{"compound": "Sc4OsPt3", "space_group": "#123", "system": "(001)-oriented surface", "method": "r²SCAN", "surface energy per unit area [J m-2]": 1.74}